DFT results

α-quartz SiO2(0001) with 9.7 F per nm², etch step (*O)2SiF2 + CH3F(g) → (*O)SiF3 + *OCH3 (CH3F breaking the Si-O back bond), 1.44 nm² cell by r²SCAN+rVV10 (remark: not checked against measurements) -> pre-reaction adsorption energy (negative = favorable) -0.25 eV, ΔE<sub>rxn</sub> from isolated reactants to product 0.36 eV, reaction energy E<sub>rxn</sub> of product formation at the best site located, referenced to infinitely separated reactants 0.29 eV
(01-12) InF<sub>3</sub> surface, ligand transfer F* + Si(CH3)4 → CH3* + SiF(CH3)3, which hands CH3 to a top In atom (originally bonded to 6 F), 1.17 nm² cell by rev-vdW-DF2//r²SCAN+rVV10 (remark: not checked against measurements) -> pre-reaction adsorption energy, negative for a bound state -0.33 eV, reaction energy from the separated reactants to the separated products -0.24 eV, ΔE<sub>rxn</sub> (separated reactants → adsorbed products, before desorption) -1.09 eV, E<sub>des</sub> of the gaseous product 0.85 eV
H-covered Si(001)-2×1, with one Ge atom just under the site, reaction PH3(g) + H* → PH2* + H2(g) (exchange with a surface group; the two bonds swap partners) at a surface Si atom, 2.36 nm² cell by rev-vdW-DF2//r²SCAN+rVV10 (remark: not checked against measurements) -> adsorption energy prior to reaction, negative for binding -0.21 eV, reaction energy from separated reactants to separated products -0.31 eV, ΔE<sub>rxn</sub> from the separated reactants to the adsorbed products, prior to desorption -0.35 eV, product desorption energy 0.04 eV
β-phase Si<sub>3</sub>N<sub>4</sub>(0001) with mixed surface termination, 6.0 NH<sub>2</sub> plus 6.0 NH per nm², etch step (*N)2SiF2 + H2(g) → (*N)SiHF2 + *NH (H2 breaking the Si-N back bond; once the site has reacted with 1 HF; the site also has a dative bond to *NH2), 1.50 nm² cell by RPBE//r²SCAN+rVV10 (remark: not checked against measurements) -> pre-reaction adsorption energy, negative for a bound state 0.01 eV
otherwise H-terminated Si(001)-(2×1) with rebonded SB steps, reaction SiH2I2(g) → SiH2I* + I* (dissociative adsorption) at two neighbouring rebonded atoms at a step's foot (bare Si and bare Si), 4.73 nm² cell by rev-vdW-DF2//r²SCAN+rVV10 (remark: not checked against measurements) -> adsorption energy prior to reaction, negative for binding -0.82 eV, energy of reaction, from isolated reactants to product -2.86 eV
AlN(10-10) surface with every top-layer Al capped by one NH<sub>2</sub> and every top-layer N capped by one H, reaction N-H* + SiH3(NiPr2) → N-SiH3* + HNiPr2 (first ligand exchange), 0.93 nm² cell by rev-vdW-DF2//r²SCAN+rVV10 (remark: not checked against measurements) -> adsorption energy prior to reaction, negative for binding -0.46 eV, reaction energy from separated reactants to separated products -0.16 eV, reaction energy at the most stable site found, from separated reactants to separated products -0.32 eV, ΔE<sub>rxn</sub> from the separated reactants to the adsorbed products, prior to desorption -0.42 eV, product desorption energy 0.26 eV
hydroxylated (0001) surface of α-Al<sub>2</sub>O<sub>3</sub> with a bridging OH density of 15.3 nm⁻², reaction O-Hf(NEtMe)3* + H2O → O-Hf(NEtMe)2(OH)* + HNEtMe (co-reactant's ligand exchange; following O-H* + Hf(NEtMe)4 → O-Hf(NEtMe)3* + HNEtMe; the grafted Hf is bonded to one O and two OH of the surface), 1.37 nm² cell by RPBE//r²SCAN+rVV10 (remark: not checked against measurements) -> adsorption energy prior to reaction, negative for binding -0.22 eV, reaction energy from separated reactants to separated products -1.46 eV, reaction energy at the most stable site found, from separated reactants to separated products -1.44 eV, ΔE<sub>rxn</sub> from the separated reactants to the adsorbed products, prior to desorption -1.01 eV, product desorption energy -0.46 eV
H-covered Ge(111), reaction PH3(g) + H* → PH2* + H2(g) (exchange with a surface group; the two bonds swap partners) at a surface Ge atom, 1.25 nm² cell by r²SCAN+rVV10 (remark: not checked against measurements) -> adsorption energy prior to reaction, negative for binding -0.13 eV, reaction energy from separated reactants to separated products -0.35 eV, ΔE<sub>rxn</sub> from the separated reactants to the adsorbed products, prior to desorption -0.37 eV, product desorption energy 0.02 eV
amorphous HfF4, ligand transfer F* + SiCl2(CH3)2 → Cl* + SiFCl(CH3)2, which hands Cl to a top Hf atom (originally bonded to 6 F), 1.39 nm² cell by RPBE//r²SCAN+rVV10 (remark: not checked against measurements; one site of one small amorphous model) -> pre-reaction adsorption energy, negative for a bound state 0.05 eV, reaction energy from the separated reactants to the separated products -0.07 eV, ΔE<sub>rxn</sub> (separated reactants → adsorbed products, before desorption) 0.28 eV, E<sub>des</sub> of the gaseous product -0.36 eV
bare InAs(110) surface, reaction SiMe3(NMe2) → SiMe3* + NMe2* (dissociative adsorption), 1.57 nm² cell by RPBE//r²SCAN+rVV10 (remark: not checked against measurements) -> adsorption energy prior to reaction, negative for binding 0.31 eV, energy of reaction, from isolated reactants to product 1.00 eV
clean Si(001)-2×1 with a single Sb atom at the nearest non-bonded equivalent surface site, reaction AsH3(g) → AsH2* + H* (dissociative adsorption) at the two atoms of one dimer (bare Si and bare Si), 2.36 nm² cell by r²SCAN+rVV10 (remark: not checked against measurements) -> adsorption energy prior to reaction, negative for binding -0.94 eV, energy of reaction, from isolated reactants to product -2.58 eV
amorphous HfO2 with 6.7 OH per nm², reaction O-Hf(NMe2)3* + H2O → O-Hf(NMe2)2(OH)* + HNMe2 (co-reactant's ligand exchange; following O-H* + Hf(NMe2)4 → O-Hf(NMe2)3* + HNMe2; the grafted Hf is bonded to one O and one OH of the surface), 1.19 nm² cell by HSE06-D3(BJ)//r²SCAN+rVV10 (remark: not checked against measurements; one patch of a glass that a learned potential made) -> adsorption energy prior to reaction, negative for binding -0.78 eV, reaction energy from separated reactants to separated products -0.80 eV, ΔE<sub>rxn</sub> from the separated reactants to the adsorbed products, prior to desorption -1.34 eV, product desorption energy 0.54 eV
hydrogen-terminated 4H-SiC (000-1) with bilayer-height steps, reaction Al(CH3)3(g) + H* → Al(CH3)2* + CH4(g) (exchange with a surface group; the two bonds swap partners) at a surface Si atom at a step's edge, 2.62 nm² cell by ωB97M-V//r²SCAN+rVV10 with a CCSD(T) cluster correction (remark: not checked against measurements) -> adsorption energy prior to reaction, negative for binding -0.76 eV, reaction energy from separated reactants to separated products -0.21 eV, ΔE<sub>rxn</sub> from the separated reactants to the adsorbed products, prior to desorption -0.39 eV, product desorption energy 0.18 eV
hydroxylated wurtzite ZnO(0001) with 5.6 bridging OH/nm², reaction O-H* + SnI4 → O-SnI3* + HI (first ligand exchange), 1.08 nm² cell by HSE06-D3(BJ)//r²SCAN+rVV10 (remark: not checked against measurements; the polar slab has an unscreened field) -> adsorption energy prior to reaction, negative for binding -3.41 eV, reaction energy from separated reactants to separated products -1.31 eV, ΔE<sub>rxn</sub> from the separated reactants to the adsorbed products, prior to desorption -1.52 eV, product desorption energy 0.20 eV
clean GaAs(001)-(2×4)β2, reaction AsH3(g) → AsH2* + H* (dissociative adsorption) at the two atoms of one dimer (bare As and bare As), the dimer is a top one, 2.55 nm² cell by HSE06-D3(BJ)//r²SCAN+rVV10 (remark: not checked against measurements; the adsorbed state is at another site) -> adsorption energy prior to reaction, negative for binding -0.87 eV
2×1-reconstructed Ge(001), otherwise H-terminated, reaction Si2H6(g) → Si2H5* + H* (dissociative adsorption; Si2H5 goes to the Ge atom and H to the Sn atom) at the two atoms of one dimer (bare Ge and bare Sn), 2.56 nm² cell by r²SCAN+rVV10 (remark: not checked against measurements) -> adsorption energy prior to reaction, negative for binding -0.46 eV, energy of reaction, from isolated reactants to product -1.37 eV